Pd (+0.75% biaxial strain in the (111) plane) was studied in PBEsol, where its ab-plane electron-phonon resistivity at room temperature equals 8.406 μΩ cm, its phonon-limited electrical resistivity ρ_c at room temperature equals 7.945 μΩ cm, its electron-phonon coupling parameter equals 0.344 and its electronic mean free path ℓ at room temperature equals 7.482 nm. Experimentally, unstrained Pd (fcc, Fm-3m) has a resistivity of 10.2 μΩ cm (298 K) and a resistivity of 10.8 μΩ cm (273 K). Within PBEsol, hexagonal Ti₆LiAs₂ (space group P-62m) (remark: doubtful) is found to have an ab-plane electron-phonon resistivity at room temperature of 186.6 μΩ cm, a phonon-limited electrical resistivity ρ_c at room temperature of 71.89 μΩ cm, an electron-phonon coupling parameter of 0.667 and an electronic mean free path ℓ at room temperature of 1.379 nm. hexagonal ZrMoSi (space group P-62m) was studied in r2SCAN (remark: doubtful), where its ab-plane electron-phonon resistivity at room temperature equals 196.6 μΩ cm, its phonon-limited electrical resistivity ρ_c at room temperature equals 89.10 μΩ cm, its electron-phonon coupling parameter equals 1.097 and its electronic mean free path ℓ at room temperature equals 1.321 nm. W (space group Im-3m) (-0.5% uniaxial strain along [111]) was studied in PBEsol, where its ab-plane electron-phonon resistivity at room temperature equals 5.079 μΩ cm, its phonon-limited electrical resistivity ρ_c at room temperature equals 5.044 μΩ cm, its electron-phonon coupling parameter equals 0.299 and its electronic mean free path ℓ at room temperature equals 17.39 nm. Experiment gives unstrained W (Im-3m) a resistivity of 5.3 μΩ cm, a resistivity of 5.51 μΩ cm (wire-table value) and an electron–phonon coupling constant of 0.28 (by McMillan's formula). tetragonal RuCoNiAl₃ (space group P4mm) (-1% biaxial strain in the (001) plane) was studied in PBEsol, where its ab-plane electron-phonon resistivity at room temperature equals 9.049 μΩ cm, its phonon-limited electrical resistivity ρ_c at room temperature equals 10.54 μΩ cm, its electron-phonon coupling parameter equals 0.139 and its electronic mean free path ℓ at room temperature equals 21.67 nm. rhombohedral Sc₂AsTe (space group R3m) was studied in PBEsol, where its ab-plane electron-phonon resistivity at room temperature equals 23.19 μΩ cm, its phonon-limited electrical resistivity ρ_c at room temperature equals 120.5 μΩ cm, its electron-phonon coupling parameter equals 0.221 and its electronic mean free path ℓ at room temperature equals 6.607 nm. Within r2SCAN, rhombohedral MoB₃ (space group R-3m) is found to have an ab-plane electron-phonon resistivity at room temperature of 20.25 μΩ cm, a phonon-limited electrical resistivity ρ_c at room temperature of 19.70 μΩ cm, an electron-phonon coupling parameter of 0.251 and an electronic mean free path ℓ at room temperature of 17.15 nm. Within PBEsol, tetragonal HfNi₂Si₂ (space group I4/mmm) is found to have an ab-plane electron-phonon resistivity at room temperature of 15.28 μΩ cm, a phonon-limited electrical resistivity ρ_c at room temperature of 8.508 μΩ cm, an electron-phonon coupling parameter of 0.289 and an electronic mean free path ℓ at room temperature of 8.692 nm. trigonal Mo₃TiC₂Ge₂ (space group P3m1) (on the lattice of Nb3TiC2Ge2) was studied in r2SCAN, where its ab-plane electron-phonon resistivity at room temperature equals 40.96 μΩ cm, its phonon-limited electrical resistivity ρ_c at room temperature equals 75.73 μΩ cm, its electron-phonon coupling parameter equals 0.813 and its electronic mean free path ℓ at room temperature equals 3.152 nm. Within r2SCAN, Hf2GaC (space group R-3m) (on the lattice of Ti2GaC) is found to have an ab-plane electron-phonon resistivity at room temperature of 10.97 μΩ cm, a phonon-limited electrical resistivity ρ_c at room temperature of 24.23 μΩ cm, an electron-phonon coupling parameter of 0.308 and an electronic mean free path ℓ at room temperature of 10.86 nm. tetragonal Mo₂CuAl₅ (space group P4/mmm) was studied in r2SCAN (remark: doubtful), where its ab-plane electron-phonon resistivity at room temperature equals 31.86 μΩ cm, its phonon-limited electrical resistivity ρ_c at room temperature equals 16.53 μΩ cm, its electron-phonon coupling parameter equals 0.103 and its electronic mean free path ℓ at room temperature equals 30.71 nm. hexagonal Ti₄GaN₂S (space group P-6m2) was studied in r2SCAN, where its ab-plane electron-phonon resistivity at room temperature equals 25.83 μΩ cm, its phonon-limited electrical resistivity ρ_c at room temperature equals 79.88 μΩ cm, its electron-phonon coupling parameter equals 0.470 and its electronic mean free path ℓ at room temperature equals 4.384 nm. tetragonal BaGa₄Si₃ (space group P4/mmm) (on the lattice of BaGa4Al3) was studied in PBEsol, where its ab-plane electron-phonon resistivity at room temperature equals 22.20 μΩ cm, its phonon-limited electrical resistivity ρ_c at room temperature equals 49.94 μΩ cm, its electron-phonon coupling parameter equals 0.794 and its electronic mean free path ℓ at room temperature equals 5.558 nm. Within r2SCAN, rhombohedral CaLuS₂ (space group R-3m) is found to have an ab-plane electron-phonon resistivity at room temperature of 17.81 μΩ cm, a phonon-limited electrical resistivity ρ_c at room temperature of 23.67 μΩ cm, an electron-phonon coupling parameter of 0.332 and an electronic mean free path ℓ at room temperature of 8.578 nm. Within r2SCAN, RuNiAgAl2 (space group I4mm) (+2.25% biaxial strain in the (001) plane) is found to have an ab-plane electron-phonon resistivity at room temperature of 10.86 μΩ cm, a phonon-limited electrical resistivity ρ_c at room temperature of 15.22 μΩ cm, an electron-phonon coupling parameter of 0.233 and an electronic mean free path ℓ at room temperature of 11.67 nm. rhombohedral PtRu (space group R-3m) was studied in PBEsol, where its ab-plane electron-phonon resistivity at room temperature equals 12.09 μΩ cm, its phonon-limited electrical resistivity ρ_c at room temperature equals 9.895 μΩ cm, its electron-phonon coupling parameter equals 0.594 and its electronic mean free path ℓ at room temperature equals 4.237 nm.